DFT-PBEsol run on Ti2MoRu (P4/mmm) finished: bulk elastic modulus = 209 GPa
PET-OMAD-S (machine-learned potential) run on La₂PTe (No. 123) finished: bulk elastic modulus = 66 GPa